When trigonal HfZrN2S (P3m1) is calculated with r2SCAN, the electron effective mass for density of states calculations is 0.75 m_e, the smallest principal value of the conduction-band effective mass tensor is 0.36 m_e, the m*_e along the heaviest axis is 0.85 m_e, the energy of the next band above the CBM at the same k-point, relative to the CBM is 2.08 eV, the valence-band DOS effective mass is 0.48 m_e and the lowest hole effective mass in any crystal direction is 0.38 m_e. We ran r2SCAN on monoclinic SbPO4 (P21/m) and found that its electron effective mass for density of states calculations is 3.48 m_e, its smallest principal value of the conduction-band effective mass tensor is 1.28 m_e, its m*_e along the heaviest axis is 4.91 m_e, its energy of the next band above the CBM at the same k-point, relative to the CBM is 0.42 eV, its valence-band DOS effective mass is 1.79 m_e and its lowest hole effective mass in any crystal direction is 0.67 m_e. When Sr6Si2NH (R-3) is calculated with r2SCAN, the electron effective mass for density of states calculations is 0.58 m_e, the smallest principal value of the conduction-band effective mass tensor is 0.34 m_e, the m*_e along the heaviest axis is 0.35 m_e, the energy of the next band above the CBM at the same k-point, relative to the CBM is 0.00 eV, the valence-band DOS effective mass is 0.78 m_e and the lowest hole effective mass in any crystal direction is 0.38 m_e. When hexagonal BaAgSb (P63/mmc) is calculated with r2SCAN+rVV10, the electron effective mass for density of states calculations is 0.976 m_e, the smallest principal value of the conduction-band effective mass tensor is 0.22 m_e, the m*_e along the heaviest axis is 0.989 m_e, the energy of the next band above the CBM at the same k-point, relative to the CBM is 0.22 eV, the valence-band DOS effective mass is 0.306 m_e and the lowest hole effective mass in any crystal direction is 0.118 m_e.